DFT results

Formula; Space group; Theory; ΔE(f → empty bands) in the Hubbard-I limit [eV]
YbIrIn₅; P4/mmm; PBEsol; 0.2